Simulation summary

GGA-PBEsol gives ordered TiGe₀.₂₅Si₁.₇₅ in C2 ([001]–[010] shear strain: +3.6%) a density of states N(E) averaged over approximately EF ± 0.4 eV of 0.366 states/eV per atom. LDA gives ZnW₆SiSe₆ in P6̄ (under uniaxial strain of +1.5% in the [0001] direction) a density of states N(E) averaged over approximately EF ± 0.4 eV of 0.320 states/eV per atom. GGA-PBE gives Fe13Co3 in P4/mmm a density of states N(E) averaged over approximately EF ± 0.4 eV of 0.658 states/eV per atom, a spin polarization around the Fermi energy of -3.96 % and a highest spin moment of any atom of 2.609 Bohr magnetons. GGA-PBE gives iron digermanide in Fmmm ([100]–[001] shear strain: +3%) a density of states N(E) averaged over approximately EF ± 0.4 eV of 0.451 states/eV per atom and a highest spin moment of any atom of 1.274 Bohr magnetons. Experiment gives unstrained FeGe2 (I4/mcm) an ordered moment of 1 μB (for Fe, 4.2 K, approximate). r2SCAN+rVV10 predicts that W2MoReS8 in Pm has a density of states N(E) averaged over approximately EF ± 0.4 eV of 0.285 states/eV per atom. SCAN predicts that Ir₃RuO₈ in R3̄ (remark: doubtful) has a density of states N(E) averaged over approximately EF ± 0.4 eV of 0.592 states/eV per atom. r²SCAN gives NiCo₆Fe₂Si₃ in I4/mmm (under uniaxial strain of +2% in the [100] direction) a density of states N(E) averaged over approximately EF ± 0.4 eV of 0.428 states/eV per atom, a spin polarization around the Fermi energy of -24.24 % and a highest spin moment of any atom of 3.002 Bohr magnetons. GGA-PBE gives VTiZr₂Si₈ in P2 a density of states N(E) averaged over approximately EF ± 0.4 eV of 0.312 states/eV per atom. GGA-PBE gives ZrTaNbN3 in Amm2 (+1.5% uniaxial strain along [100], other dimensions held) a density of states N(E) averaged over approximately EF ± 0.4 eV of 0.327 states/eV per atom. r²SCAN gives ReTiS₂Se₂ in P3m1 (remark: doubtful) a density of states N(E) averaged over approximately EF ± 0.4 eV of 0.453 states/eV per atom and a spin polarization around the Fermi energy of 33.04 %. LDA gives MgPbPt6O8 in Pm-3 (remark: doubtful) a density of states N(E) averaged over approximately EF ± 0.4 eV of 0.250 states/eV per atom. LDA (VWN) gives HfTi4Se10 in P-3m1 a density of states N(E) averaged over approximately EF ± 0.4 eV of 0.314 states/eV per atom.